Simulation summary

Q: What does PBEsol give for Sn5SeTe4 (I4/mmm) (on the lattice of Pb5SeTe4)?
A: The average nearest-neighbour interatomic distance is 3.136 angstrom and the average nearest-neighbor distance at the 6-coordinate Sn site is 3.191 angstrom.

Task: estimate the LDA result for Li2CdSn (Fm-3m).
Answer: calculated band-gap energy 0.00 eV

Task: estimate the r2SCAN result for Ag₂InTaO₅ (P4mm) (at 10 GPa).
Answer: volume strain ε_V -8.111 %

Q: What does r2SCAN give for RbCdSb (P4/nmm) (+2.4% biaxial strain in the (001) plane, other dimensions held)?
A: The average nearest-neighbour interatomic distance is 3.267 angstrom, the distance from cadmium to the closest atom in its first coordination shell is 3.014 angstrom and the maximum first-shell bond length around cadmium is 3.014 angstrom.

Task: estimate the PET-MAD-S 1.6 (machine-learned potential) result for antifluorite Li2Te (Fm-3m) (+1.5% uniaxial strain along [001]).
Answer: total energy per atom referenced to zero strain 0.673 meV per atom and applied uniaxial stress (σ > 0 for tension) 0.610 GPa

Task: estimate the r2SCAN result for L12 Pd₃Au (-1% biaxial strain in the (110) plane).
Answer: calculated band-gap energy 0.00 eV

Task: estimate the optB88-vdW result for MoIrSi (F-43m) (remark: without LO-TO splitting).
Answer: highest phonon wavenumber at q = 0 (without LO–TO splitting) 274 cm^-1

Task: estimate the PBEsol result for RhCo₃Pt (R3m) (-0.8% biaxial strain in the (0001) plane).
Answer: volume per atom 12.1 Å³ per atom

Task: estimate the PBEsol result for NaCsGeCl₆ (F4̄3m) (+0.8% biaxial strain in the (110) plane).
Answer: volume per atom 29.6 Å³ per atom

Task: estimate the revTPSS result for CaIn2 (P63/mmc) (+1.2% biaxial strain in the (0001) plane).
Answer: calculated band-gap energy 0.00 eV

Q: What does HSEsol give for rhombohedral rubidium germanium iodide (-1.5% biaxial strain in the (10-10) plane)?
A: The calculated band-gap energy is 0.37 eV.

Q: What does PBEsol give for Hf₃GeO₈ (Pm3̄m)?
A: The volume per atom is 10.3 Å³ per atom.

Q: What does LDA give for TiVMoN3 (P3m1) (at 4 GPa)?
A: The DOS near E_F (about ±0.2 eV) is 0.497 states/eV per atom.

Q: What does PBE+D3(BJ) give for TaPtSe4 (P2/m)?
A: The DOS near E_F (about ±0.2 eV) is 0.551 states/eV per atom.

Task: estimate the PBE result for 21R-SiC (R3m) (+2.4% biaxial strain in the (0001) plane).
Answer: CBM effective mass 0.42 m_e
In experiments on unstrained SiC (alpha, wurtzite, P63mc), the electron mass is 0.6 m_e (300 K).

Task: estimate the PBE result for MgCdAl4O8 (F-43m) (remark: doubtful).
Answer: hole conductivity effective mass (directional harmonic mean) 1.067 m_e

Q: What does PBEsol give for Cr3FeO6 (R3) (-3% biaxial strain in the (0001) plane)?
A: The calculated band-gap energy is 0.32 eV.

Task: estimate the r2SCAN result for W3Cr3Ga2 (Pmm2) (on the lattice of V3Cr3Ga2).
Answer: DOS near E_F (about ±0.2 eV) 0.532 states/eV per atom

Task: estimate the LAK result for rock-salt hafnium nitride (Fm3̄m).
Answer: DOS near E_F (about ±0.2 eV) 0.301 states/eV per atom and mean Fermi speed 10.95 10⁵ m/s

Q: What does r2SCAN give for Mn₆SnGeC₂ (P4/mmm)?
A: The calculated band-gap energy is 0.00 eV.

Q: What does SCAN give for CuSn₃O₄ (P4mm)?
A: The DOS near E_F (about ±0.2 eV) is 0.195 states/eV per atom.

Task: estimate the PBE result for Ho₅Ni₂Bi (I4/mcm).
Answer: formation energy from the elements -0.47 eV/atom

Q: What does MACE-MPA-0 (machine-learned potential) give for PtPd₃Si₄ (Amm2)?
A: The bulk modulus B_0 is 161 GPa.

Task: estimate the PBEsol result for Sc₃Al (P6₃/mmc).
Answer: volume per atom 21.0 Å³ per atom

Q: What does r2SCAN give for Li₅Mn₂Fe₅O₁₂ (C2)?
A: The maximum local spin moment is 4.050 μ_B.

Q: What does HSE03 give for Mg4CdO5 (Immm)?
A: The calculated band-gap energy is 3.84 eV.

Q: What does r2SCAN give for Ge₇Si₅ (C2)?
A: The lowest zone-center optical phonon frequency (negative if imaginary) is 91.71 cm^-1.

Task: estimate the PBEsol result for t-hafnium oxide (+0.8% uniaxial strain along [100]).
Answer: calculated band-gap energy 4.55 eV
Measurements on unstrained HfO2 (monoclinic, P21/c) find a band gap of 5.7 eV.

Q: What does PBE give for Hf3ZrO8 (Amm2) (+0.75% biaxial strain in the (001) plane)?
A: The calculated band-gap energy is 4.25 eV.

Q: What does r2SCAN give for InAlP₂ (R3m) (+2% biaxial strain in the (0001) plane, other dimensions held)?
A: The calculated band-gap energy is 1.52 eV.
Measurements on Al0.5In0.5P (alloy, F-43m) find a smallest direct gap of 2.61 eV (film, 6e+17 carriers per cm³, p-type cladding layer in laser structure, photoreflectance).

Q: What does PBE give for Tl₂VCS (P6̄m2) (spins ferromagnetic) (remark: doubtful)?
A: The total magnetic moment per atom is 0.16 μ_B/atom.

Task: estimate the PBEsol result for IrCoAl₂ (P4/mmm).
Answer: DOS near E_F (about ±0.2 eV) 0.303 states/eV per atom, mean Fermi speed 4.103 10⁵ m/s, spin polarisation near the Fermi level 17.93 % and maximum local spin moment 0.268 μ_B